Ba1 Co1 I1 O6 (P312, #149) (element: Co) was studied in PBEsol+U+V (U and V by linear response), where its largest moment of an atom by PBEsol+U+V equals 0.00 μB.

MnP-type rhodium silicide was studied in DFT-r2SCAN, where its calculated band gap equals 0.00 eV.

orthorhombic lanthanum indate was studied in DFT-PBE, where its density equals 6.93 g/cm³, its energy above competing phases equals 18 meV/atom and its cohesive energy equals 5.67 eV/atom.

rubidium sodium copper oxide (RbNaCu2O4) (Pmmn, #59) was studied in r2SCAN+rVV10, where its density equals 4.05 g/cm³, its energy above competing phases equals 36 meV/atom and its cohesive energy equals 3.84 eV/atom.